Calculated properties

compound, symmetry, system, functional, ballistic conductance per area (across the (001) plane) [×10¹⁵ S/m²], ballistic conductance per area (across the (100) plane) [×10¹⁵ S/m²], ballistic conductance per area (across the (110) plane) [×10¹⁵ S/m²], ballistic conductance per area (across the (101) plane) [×10¹⁵ S/m²], ballistic conductance per area (across the (111) plane) [×10¹⁵ S/m²]
tetragonal KNb4O5F, P4/mmm, geometry optimized at the r²SCAN level, r²SCAN + spin-orbit coupling, 0.0757, 0.278, 0.246, 0.249, 0.236